Computed values

Within r2SCAN+rVV10, a (010)-oriented surface of orthorhombic scandium telluride ScTe₂ (Immm, No. 71) (remark: perhaps lowered by a distortion) is found to have a surface energy of 0.48 J/m^2. ZnInGaO4 (R3m) (temperature: 300, grain: 20) was studied in Boltzmann equation in the hybrid HSE06, where its average lattice thermal conductivity at 300 K from the Boltzmann transport equation (HSE06) equals 22.63 W m-1 K-1, its lattice thermal conductivity along the least conductive direction at 300 K (BTE, HSE06) equals 17.58 W m-1 K-1, its ratio of maximum to minimum directional lattice thermal conductivity at 300 K from the Boltzmann transport equation with HSE06 equals 1.43, its mean relative phonon linewidth at 300 K (BTE, HSE06) equals 1.44 %, its fractional contribution of the wave-like channel to κph at T = 300 K (BTE, HSE06 force constants) equals 1.13 % and its average lattice thermal conductivity at 300 K for a grain size of 20 nm (HSE06) equals 5.65 W m-1 K-1. Within r²SCAN, Ba5Ga6O14 (P21/c) (temperature: 300) is found to have a r2SCAN BTE lattice thermal conductivity along c at 300 K of 1.13 W m-1 K-1. Within phonons alone in PBEsol, at 300 K, ScCdIn2 (P4/mmm) is found to have an electron mean free path at 300 K of 16.7 nm.